DFT (r2SCAN) predicts that SnSi2 in I-4m2, No. 119 (under 4 GPa pressure) has a lattice constant a of 4.039 Å, a lattice constant c of 17.24 Å, a density of 4.130 g/cm³, a mean distance to the nearest neighbour of 2.452 Å, a shortest distance from Si to its first shell of neighbours of 2.377 Å and a longest distance from Si to its first shell of neighbours of 2.538 Å. mBEEF predicts that YPt3P in P4mm, No. 99 has a volume of 16.9 Å³ per atom. MACE-MPA-0 (machine-learned potential) gives Ru3Co2Al5 in P2/m a lowest optical phonon at the zone centre (negative if imaginary) of 135.3 cm⁻¹. WC gives SrCuO2 in Cmcm (-3% biaxial strain in the (010) plane) an energy relative to the unstrained cell of 14.88 meV/atom and a mean in-plane stress, positive in tension of -5.948 GPa.